Simulation summary

Crystal; Space group; System; Functional; Cell volume per atom [Å³/atom]
ScNi6AsP3; P-6m2; -2.4% uniaxial strain along [0001]; DFT-PBE; 12.5